With r2SCAN+SOC, we obtain for a Hf-for-Ti substitution (13-fold site) in ZrTi4Ir in C2/m, monoclinic (substitution level 1/24) a mean density of states in a window of roughly ±0.4 eV centred on EF of 1.027 states/eV per atom. Calculations on Li3Si in Immm, orthorhombic with r2SCAN yield a mean density of states in a window of roughly ±0.4 eV centred on EF of 0.322 states/eV per atom. With LDA, we obtain for a neutral Ga antisite on the N site (next to 1 Ga) in ordered CaIn0.5Ga0.5N in P4mm, tetragonal (supercell size: 24 atoms) a mean density of states in a window of roughly ±0.4 eV centred on EF of 0.235 states/eV per atom. Calculations on a neutral vacant Te site (site 4 of 4) in In5GaTe4Se2 in P3m1, trigonal (supercell size: 36 atoms) with HISS yield a mean density of states in a window of roughly ±0.4 eV centred on EF of 0.275 states/eV per atom. With r2SCAN, we obtain for Al substituting for Ge (4-fold site) in Sr2MgRh4Ge3 in C222 (1 in 9) a mean density of states in a window of roughly ±0.4 eV centred on EF of 0.385 states/eV per atom. With PBEsol, we obtain for a Mo-for-Sc substitution (8-fold site) in Sc5Ge3 in P6_3/mcm, hexagonal (substitution level 1/20) a mean density of states in a window of roughly ±0.4 eV centred on EF of 0.687 states/eV per atom. Calculations on Zr3MoRu2Si3 in Amm2, orthorhombic with r2SCAN yield a mean density of states in a window of roughly ±0.4 eV centred on EF of 0.342 states/eV per atom. With LDA, we obtain for VOF in P4_12_12, tetragonal a mean density of states in a window of roughly ±0.4 eV centred on EF of 0.678 states/eV per atom, a spin polarization ratio near the Fermi energy of 99.99 % and a largest atomic spin magnetic moment of 2.133 μ_B.